First-principles data

With DFT-PBEsol, we obtain for tetragonal GeP (space group #107) a single-crystal elastic constant C13 of 20.85 GPa, a single-crystal elastic constant C33 of 157.8 GPa, a single-crystal elastic constant C44 of 35.71 GPa, a VRH Poisson's ratio of 0.221, a longitudinal wave speed c_L in a polycrystal of 5.874 km s⁻¹ and a transverse acoustic velocity v_T in polycrystalline form of 3.518 km s⁻¹.

Calculations on CaMg2PAs (space group P3m1) with DFT-HSE06 yield a single-crystal elastic constant C13 of 27.91 GPa, a single-crystal elastic constant C33 of 99.43 GPa, a single-crystal elastic constant C44 of 45.28 GPa, a VRH Poisson's ratio of 0.207, a longitudinal wave speed c_L in a polycrystal of 6.281 km s⁻¹ and a transverse acoustic velocity v_T in polycrystalline form of 3.818 km s⁻¹.

With PBEsol+D3(BJ), we obtain for Ba2HfSe4 (space group I4/mmm) a single-crystal elastic constant C13 of 27.95 GPa, a single-crystal elastic constant C33 of 115.0 GPa, a single-crystal elastic constant C44 of 16.35 GPa, a VRH Poisson's ratio of 0.299, a longitudinal wave speed c_L in a polycrystal of 3.873 km s⁻¹ and a transverse acoustic velocity v_T in polycrystalline form of 2.074 km s⁻¹.

Calculations on BaMgAg2 (space group #166) with DFT-PBEsol yield a single-crystal elastic constant C13 of 18.72 GPa, a single-crystal elastic constant C33 of 48.90 GPa, a single-crystal elastic constant C44 of 13.56 GPa, a VRH Poisson's ratio of 0.290, a longitudinal wave speed c_L in a polycrystal of 3.233 km s⁻¹ and a transverse acoustic velocity v_T in polycrystalline form of 1.759 km s⁻¹.

Calculations on SrPdP (space group #187) with DFT-PBEsol yield a single-crystal elastic constant C13 of 43.43 GPa, a single-crystal elastic constant C33 of 102.5 GPa, a single-crystal elastic constant C44 of 33.13 GPa, a VRH Poisson's ratio of 0.306, a longitudinal wave speed c_L in a polycrystal of 4.762 km s⁻¹ and a transverse acoustic velocity v_T in polycrystalline form of 2.516 km s⁻¹.

With DFT-PBEsol, we obtain for Ca4AsTe2Cl (space group #139) a single-crystal elastic constant C13 of 17.41 GPa, a single-crystal elastic constant C33 of 55.84 GPa, a single-crystal elastic constant C44 of 17.91 GPa, a VRH Poisson's ratio of 0.242, a longitudinal wave speed c_L in a polycrystal of 4.277 km s⁻¹ and a transverse acoustic velocity v_T in polycrystalline form of 2.497 km s⁻¹.

Calculations on VPd2Ni (space group #123) with DFT-HSE06 yield a single-crystal elastic constant C13 of 139.9 GPa, a single-crystal elastic constant C33 of 273.5 GPa, a single-crystal elastic constant C44 of 106.9 GPa, a VRH Poisson's ratio of 0.339, a longitudinal wave speed c_L in a polycrystal of 5.362 km s⁻¹ and a transverse acoustic velocity v_T in polycrystalline form of 2.648 km s⁻¹.

With BEEF-vdW, we obtain for LiIrTe2 (space group #166) a single-crystal elastic constant C13 of 25.54 GPa, a single-crystal elastic constant C33 of 44.68 GPa, a single-crystal elastic constant C44 of 12.02 GPa, a VRH Poisson's ratio of 0.301, a longitudinal wave speed c_L in a polycrystal of 3.027 km s⁻¹ and a transverse acoustic velocity v_T in polycrystalline form of 1.615 km s⁻¹.

Calculations on Ru2AlP (space group #123) with DFT-PBEsol yield a single-crystal elastic constant C13 of 136.6 GPa, a single-crystal elastic constant C33 of 435.1 GPa, a single-crystal elastic constant C44 of 86.49 GPa, a Drude plasma energy ħω_p averaged over directions of 5.486 eV, an unscreened plasma energy in the basal plane of 5.917 eV and a Drude ħω_p (c-axis component) of 4.503 eV.

Calculations on CsK2Br3 (space group #164) with DFT-PBEsol yield a single-crystal elastic constant C13 of 11.45 GPa, a single-crystal elastic constant C33 of 20.57 GPa, a single-crystal elastic constant C44 of 11.31 GPa, a VRH Poisson's ratio of 0.285, a longitudinal wave speed c_L in a polycrystal of 2.704 km s⁻¹ and a transverse acoustic velocity v_T in polycrystalline form of 1.483 km s⁻¹.

With DFT-PBEsol, we obtain for ZnAlPS (space group #160) a single-crystal elastic constant C13 of 45.94 GPa, a single-crystal elastic constant C33 of 156.3 GPa, a single-crystal elastic constant C44 of 35.75 GPa, a VRH Poisson's ratio of 0.287, a longitudinal wave speed c_L in a polycrystal of 6.455 km s⁻¹ and a transverse acoustic velocity v_T in polycrystalline form of 3.528 km s⁻¹.

With DFT-PBEsol, we obtain for Ba3Lu2S6 (space group #139) a single-crystal elastic constant C13 of 28.22 GPa, a single-crystal elastic constant C33 of 82.56 GPa, a single-crystal elastic constant C44 of 14.31 GPa, a VRH Poisson's ratio of 0.318, a longitudinal wave speed c_L in a polycrystal of 3.942 km s⁻¹ and a transverse acoustic velocity v_T in polycrystalline form of 2.038 km s⁻¹.

Calculations on GaGeSb2 (space group #166) with DFT-PBEsol yield a single-crystal elastic constant C13 of 57.76 GPa, a single-crystal elastic constant C33 of 83.86 GPa, a single-crystal elastic constant C44 of 47.79 GPa, a VRH Poisson's ratio of 0.329, a longitudinal wave speed c_L in a polycrystal of 3.842 km s⁻¹ and a transverse acoustic velocity v_T in polycrystalline form of 1.940 km s⁻¹.

With DFT-PBEsol, we obtain for FeMnO3 (space group #148) a single-crystal elastic constant C13 of 133.3 GPa, a single-crystal elastic constant C33 of 300.5 GPa, a single-crystal elastic constant C44 of 54.63 GPa, a largest local magnetic moment (spin contribution) of 3.266 Bohr magnetons, a VRH Poisson's ratio of 0.324 and a longitudinal wave speed c_L in a polycrystal of 7.056 km s⁻¹.

Calculations on BeCu2Cl4 (space group I-42m) with DFT-PBEsol yield a single-crystal elastic constant C13 of 31.28 GPa, a single-crystal elastic constant C33 of 52.31 GPa, a single-crystal elastic constant C44 of 21.23 GPa, a transverse acoustic velocity v_T in polycrystalline form of 2.006 km s⁻¹ and a Debye temperature from elastic constants of 248.9 K.

With DFT-PBEsol, we obtain for ordered LiMg0.5Zn0.5Sb (space group #115) a single-crystal elastic constant C13 of 27.87 GPa, a single-crystal elastic constant C33 of 72.74 GPa, a single-crystal elastic constant C44 of 30.67 GPa, a VRH Poisson's ratio of 0.238, a longitudinal wave speed c_L in a polycrystal of 4.291 km s⁻¹ and a transverse acoustic velocity v_T in polycrystalline form of 2.517 km s⁻¹.